Simulation summary

- N dangling bond (backed by two Ga and one Al) with O in place of the N near the interface of SiO2 on the polar faces of Al0.25Ga0.75N, 1.1 Å from the SiO2/N-face Al0.25Ga0.75N(000-1) interface (interface 2), on the Al0.25Ga0.75N side: HSE (remark: one site in one model; shallow levels aren't counted) q (E_VBM ≤ EF ≤ E_CBM, Al0.25Ga0.75N) 0.00 e
- N dangling bond (backed by three Ga) with added H near the interface of Al2O3 on Al0.25Ga0.75N(0001), 1.2 Å from the Al2O3/N-face Al0.25Ga0.75N(000-1) interface (interface 2), on the Al0.25Ga0.75N side: HISS (remark: one site in one model; shallow levels aren't counted; a lower structure may be missing) q (E_VBM ≤ EF ≤ E_CBM, Al0.25Ga0.75N) 0.00 e